| Crystal | Case | Functional | Remark | Theoretical dopant-induced band-gap change ΔEg between host-derived band edges [eV] |
|---|---|---|---|---|
| GaP (F-43m) with S replacing 1.56% of the P atoms (3.9×10²⁰ cm⁻³) | neutral dopants in a periodic supercell, undoped r2SCAN lattice parameters, without SOC | LAK on r2SCAN geometries | the same calculation in HSE06 missed its lab check | -0.008 |
| InN (P63mc) with C on 6.25% of the In sites (2.0×10²¹ cm⁻³) | periodic array of neutral dopants, at the undoped r2SCAN lattice, site symmetry m, no spin-orbit coupling | TASK on r2SCAN geometries | the same calculation in HSE06 missed its lab check; the host is distorted throughout the cell | -0.146 |